Calculated properties

When Ti2GeO6 in I4/m is calculated with r2SCAN, the D_calc is 4.44 g/cm3, the decomposition energy ΔEd (compound minus competing phases) is 50 meV atom⁻¹ and the cohesive energy per atom is 6.14 eV/atom.